H-terminated Si(110), reaction GeH3SiH3(g) + H* → SiH3* + GeH4(g) (exchange with a surface group; the molecule's Si atom gives one of its own H atoms to the leaving group, and takes the surface's) at a surface Si atom, 1.25 nm² cell by r2SCAN+rVV10 => zero-point correction to the activation barrier (from the adsorbed state) -0.05 eV, zero-point correction to the transition-state energy (relative to the separated reactants) -0.04 eV, zero-point correction to the adsorption energy before reaction 0.01 eV, zero-point correction to the reaction energy (from the separated reactants to the separated products) -0.01 eV
amorphous SiO2 with 4.1 OH/nm², reaction O-H* + SiMe3(OMe) → O-SiMe3* + MeOH (first ligand exchange), 1.45 nm² cell by r2SCAN+rVV10 (remark: one patch of a glass that a learned potential made) => zero-point correction to the activation barrier (from the adsorbed state) -0.02 eV, zero-point correction to the transition-state energy (relative to the separated reactants) 0.00 eV, zero-point correction to the adsorption energy before reaction 0.02 eV, zero-point correction to the reaction energy (from the separated reactants to the separated products) 0.02 eV
Cu(111) clean surface, reaction Et* → CH2=CH2* + H* (ligand's decomposition on a metal; following C2H6 → Et* + H), 0.88 nm² cell by r2SCAN+rVV10 => zero-point correction to the activation barrier -0.15 eV, zero-point correction to the reaction energy -0.10 eV
hydroxylated wurtzite ZnO(0001) with 5.6 bridging OH/nm², reaction O-H* + SnI4 → O-SnI3* + HI (first ligand exchange), 1.08 nm² cell by r2SCAN+rVV10 (remark: the polar slab has an unscreened field) => zero-point correction to the activation barrier (from an intermediate) -0.12 eV, zero-point correction to the transition-state energy (relative to the separated reactants) -0.09 eV, zero-point correction to the adsorption energy before reaction 0.03 eV, zero-point correction to the reaction energy (from the separated reactants to the separated products) -0.13 eV
H-saturated 4H-SiC(000-1) with single-bilayer steps, reaction SiH3(g) + H* → SiH4(g) (abstraction by a radical) at a surface Si atom at a step's edge, 2.62 nm² cell by r2SCAN+rVV10 => zero-point correction to the activation barrier (from the adsorbed state) -0.09 eV, zero-point correction to the transition-state energy (relative to the separated reactants) -0.08 eV, zero-point correction to the adsorption energy before reaction 0.01 eV, zero-point correction to the reaction energy (from the separated reactants to the separated products) 0.03 eV
tetragonal SrTiO3(001) exposing a bare TiO2 surface plane, etch step Cl2(g) → Cl (on 1 O and 1 Ti) + Cl (on 1 Ti) (Cl2 breaking its Cl-Cl bond), 1.21 nm² cell by r2SCAN+rVV10 => zero-point correction to the activation barrier (from the adsorbed state) 0.00 eV, zero-point correction to the transition-state energy (relative to the separated reactants) 0.03 eV, zero-point correction to the adsorption energy before reaction 0.03 eV, zero-point correction to the reaction energy (from the separated reactants to the product) 0.04 eV
fluorinated m-ZrO2(-111), F areal density 18.0 × 10¹⁴ cm⁻², ligand transfer F* + Ga(NMe2)3 → NMe2* + GaF(NMe2)2, which hands NMe2 to a top Zr atom (originally bonded to 5 F and 3 O), 1.33 nm² cell by r2SCAN+rVV10 (remark: the starting site has a lower form; the surface is metastable, as it has a lower form) => zero-point correction to the activation barrier (from the adsorbed state) -0.04 eV, zero-point correction to the transition-state energy (relative to the separated reactants) 0.04 eV, zero-point correction to the adsorption energy before reaction 0.08 eV, zero-point correction to the reaction energy (from the separated reactants to the separated products) 0.01 eV
Mo(110) clean surface, reaction BH3 → BH2* + H* (dissociative adsorption), 1.12 nm² cell by r2SCAN+rVV10 => zero-point correction to the activation barrier (from the adsorbed state) -0.10 eV, zero-point correction to the transition-state energy (relative to the separated reactants) -0.04 eV, zero-point correction to the adsorption energy before reaction 0.06 eV, zero-point correction to the reaction energy (from the separated reactants to the product) -0.02 eV
clean InAs (110), reaction N (adatom) + As (top layer) → N (top layer) + As (adatom) (an adatom's exchange into the top layer), 1.57 nm² cell by r2SCAN+rVV10 => zero-point correction to the activation barrier (from an intermediate) -0.02 eV, zero-point correction to the reaction energy -0.01 eV
hydroxylated (0001) surface of α-Al2O3 with a bridging OH density of 15.3 nm⁻², reaction O-H* + O-GaMe2* → (O)2GaMe* + CH4 (later ligand exchange; following O-H* + GaMe3 → O-GaMe2* + CH4; the grafted Ga is bonded to one O and one OH of the surface), 1.37 nm² cell by r2SCAN+rVV10 => zero-point correction to the activation barrier -0.14 eV, zero-point correction to the reaction energy (to the separated products) -0.08 eV
Ge(110), with one H on each top Ge atom, etch step (*Ge)(*GeH)GeF2 + HF(g) → (*Ge)GeF3 + *GeH2 (HF breaking the Ge-Ge chain bond; once the site has reacted with 1 HF), 1.36 nm² cell by r2SCAN+rVV10 => zero-point correction to the activation barrier (from the adsorbed state) -0.14 eV, zero-point correction to the transition-state energy (relative to the separated reactants) -0.07 eV, zero-point correction to the adsorption energy before reaction 0.07 eV, zero-point correction to the reaction energy (from the separated reactants to the product) 0.03 eV
TiO2 (rutile, P4₂/mnm, clean (110) surface), etch step SOCl2(g) → Cl (on 1 Ti) + SOCl (on 1 O and 1 Ti) (SOCl2 breaking its S-Cl bond), 1.15 nm² cell by r2SCAN+rVV10 (remark: sensitive to the slab's thickness) => zero-point correction to the activation barrier (from the adsorbed state) -0.01 eV, zero-point correction to the transition-state energy (relative to the separated reactants) 0.02 eV, zero-point correction to the adsorption energy before reaction 0.03 eV, zero-point correction to the reaction energy (from the separated reactants to the product) 0.06 eV
AlN(000-1) surface with hydrogen adatoms, reaction Ga(CH3)3(g) + H* → Ga(CH3)2* + CH4(g) (exchange with a surface group; the molecule's C atom bonds to the surface group's H atom, and the rest of the molecule stays on the surface) at a surface N atom, H on three top atoms in four, 1.00 nm² cell by r2SCAN+rVV10 => zero-point correction to the activation barrier (from the adsorbed state) -0.14 eV, zero-point correction to the transition-state energy (relative to the separated reactants) -0.06 eV, zero-point correction to the adsorption energy before reaction 0.08 eV, zero-point correction to the reaction energy (from the separated reactants to the separated products) 0.01 eV
clean AlAs (110), reaction AsH3(g) → AsH2* + H* (dissociative adsorption; AsH2 goes to the Al atom and H to the As atom) at two bonded surface atoms (bare Al and bare As), 1.36 nm² cell by r2SCAN+rVV10 => zero-point correction to the activation barrier (from the adsorbed state) -0.10 eV, zero-point correction to the transition-state energy (relative to the separated reactants) -0.03 eV, zero-point correction to the adsorption energy before reaction 0.07 eV, zero-point correction to the reaction energy (from the separated reactants to the product) 0.01 eV
otherwise clean Si(001)-2×1, with its top two layers of Ge, reaction H* + H* → H2(g) (recombinative desorption) at neighbouring atoms of two dimers in one row (Ge-H and Ge-H), 2.36 nm² cell by r2SCAN+rVV10 (remark: the reference surface relaxed to a lower form) => zero-point correction to the activation barrier -0.11 eV, zero-point correction to the reaction energy (to the separated products) -0.13 eV
clean Ge(001)-(2×1) surface, reaction Bi (adatom) + Ge (top layer) → Bi (top layer) + Ge (adatom) (an adatom's exchange into the top layer), 2.56 nm² cell by r2SCAN+rVV10 => zero-point correction to the activation barrier -0.02 eV, zero-point correction to the reaction energy 0.00 eV